interstitial O2 in a-InGaZnO4 (cooling rate 270 K/ps), at a site beside a void where it rests at charge 0 as a triplet O2 molecule, with O bonded to no metal, and O bonded to no metal | HSE (remark: a learned potential made the glass; not checked against measurements, and a related check on crystals missed; one site in one model) | transition level (2-/0) below Ec 0.24 eV | acceptor level (-/0) below Ec 0.24 eV | double acceptor level (2-/-) below Ec 0.23 eV